Simulation summary

We ran DFT-r2SCAN on the 8 O atoms (those within 4 Å of the defect) at an O vacancy (charge 0; the missing O was bonded to 2 In and 1 Ga; nearest metals In at 1.0 Å, In at 2.2 Å, Ga at 2.9 Å, Ga at 3.4 Å and Zn at 3.7 Å) in non-crystalline InGaZnO$_4$ formed by cooling at 270 kelvin per picosecond (remark: not checked against measurements; a learned potential made the glass; the structure isn't a minimum in HSE06) and found that its mean O 1s ΔBE (initial state, same atoms, defective minus defect-free) is -0.18 eV.

When a C atom (in C7H8OSi; bonded to 3 H and O) of the adsorbed product of the step O-H* + O-SiPh(OMe)2* → (O)2SiPh(OMe)* + MeOH (earlier: SiPh(OMe)3 binds at O-H and loses OMe as MeOH) on amorphous SiO2 with 4.1 OH per nm² (coverage 0.69 per nm²) is calculated with HSE06 ΔSCF on r2SCAN+rVV10 geometries (remark: its lab check passed, but had no case like this; one small patch, and a learned potential made the glass; the surface is metastable, as it has a lower form; the product may have lower forms), the BE(C 1s) relative to E$_{vac}$ of the surface prior to adsorption (single-line experimental calibration) is 292.35 eV.

We ran rev-vdW-DF2 on r2SCAN+rVV10 geometries on one Kr atom in HfO$_2$ glass (remark: not checked against measurements; a learned potential made the glass; in some cells the gas only turns or shifts at the saddle, or the barrier is only a lower bound for its path, or a lower path may be missing, or one of the path's saddles is unconfirmed, so the barrier may be too low) and found that its activation energy for permeation, from the gas phase to the top of the easiest path through the glass (median of 5 cells) is 6.41 eV and its activation energy for diffusion, from the most stable site to the top of the easiest path through the glass (median of 5 cells) is 4.05 eV.

When the formation of 2 SiH$_2$* from SiH$_2$SiH$_2$* on the Ru/Si termination of CsCl-type RuSi(110) is calculated with optB88-vdW//rev-vdW-DF2 (remark: not checked against measurements; a bond is so stretched that an adsorbate may be little more than its pieces), the Δ$_r$E for separately adsorbed species is 0.27 eV.

When the etch step (*N)(*O)2Si(NH2) + HF(g) + H2O(g) → (*N)(*O)2SiF + H2O(g) + NH3(g) (HF replacing NH2, with H2O as the proton's relay) on Si$_2$N$_2$O (amorphous, surface groups per nm²: 1.7 NH$_2$, 3.4 OH, 3.4 NH) (at the silicon atom that originally has 1.63 and 1.64 Å Si-O bonds and 1.71 and 1.72 Å Si-N bonds, losing the 1.71 Å bond, 1.18 nm² per cell) is calculated with r2SCAN+rVV10 (remark: one patch of a glass that a learned potential made; one site of one small amorphous model; the surface is metastable, as it has a lower form), the calculated energy gap E$_g$ of the thin slab with its surface states prior to the reaction is 4.44 eV.

When an unsupported 8-cation-layer (101) slab cleaved from ferroelectric o-ZrO$_2$ (Pca21) (P along c, 2 F⁻ adsorbed on the P+ surface and 2 F substituting for O on the P− surface per 37 Å²) is calculated with LDA on r2SCAN+rVV10 geometries (remark: not checked against measurements), the parent-crystal ΔE vs. bulk monoclinic (P21/c) is 40.1 meV per cation and the vacuum level difference between the polar faces (positive minus negative) is 1.65 eV.

We ran optB88-vdW//r2SCAN+rVV10 on the reaction Ru(EtCp)2 → C14H17Ru* + H* (by C-H scission; Ru(EtCp)2 = bis(ethylcyclopentadienyl)ruthenium) at a full inhibitor layer of trimethoxy(propyl)silane (bound by Si(nPr)(OMe)3 → SiC5H13O2* + CH2O* + ½ H2; 2.0 per nm²) on clean W(110) (cell footprint 1.48 nm²) (remark: not checked against measurements; the inhibitors move aside, over an unknown barrier) and found that its transition-state energy referenced to the reactants at infinite separation is 0.28 eV, its E$_a$ from the adsorbed state is 1.58 eV, its increase in TS energy caused by the inhibitor, relative to the uninhibited surface, each at its best site is 3.40 eV and its reaction energy with the products still adsorbed, referenced to the separated reactants is -0.71 eV.

We ran rev-vdW-DF2 on the reaction CH3C(C)CCH* → CH3CC* + CHC* on Ru(0001) and found that its d(C–C) at the saddle point for the bond being cleaved is 1.92 Å, its modulus of the imaginary harmonic frequency of the transition structure on a rigid slab is 362 1/cm, its net adsorbate charge at the transition state from Bader analysis is -1.19 e and its zero-point vibrational energy correction to the forward reaction barrier is -0.09 eV.

When Ni$_3$P (trinickel phosphide) (space group I$\bar{4}$) is calculated with rev-vdW-DF2, the maximum phonon frequency without LO-TO splitting is 409 1/cm, the zero-point energy is 0.041 eV/atom and the phonon entropy at 298 K per mole of formula units is 109.7 J/(mol K).

When the reaction Ni(tmeda)Cl2* + AlH2* → Ni(tmeda)Cl* + AlH2Cl* on Al/Ni-terminated NiAl(110) (tmeda: tetramethylethylenediamine) is calculated with rev-vdW-DF2 (remark: this method puts whole depositions too far uphill), the Δ$_r$E for separately adsorbed species is -1.45 eV.

We ran HSE06 ΔSCF on r2SCAN geometries on an O atom (neighbours In at 2.06 Å (which has 5 O), In at 2.09 Å (6 O), In at 2.10 Å (5 O)) in amorphous In-Ga-Zn-O (In:Ga:Zn = 10:1:1) (pristine structure from quench run 1) (remark: not checked against measurements; a learned potential made the glass) and found that its O 1s core-level shift (CLS) from the mean O binding energy in the pristine film is 0.01 eV.

We ran B2GP-PLYP-D3(BJ)//ωB97X-D3(BJ) on the gas-phase dissociative electron attachment e⁻ + GeH3(OSiMe3) → GeH2(OSiMe3) + H⁻ (remark: not checked against measurements) and found that its 0 K thermochemical threshold energy is 2.95 eV.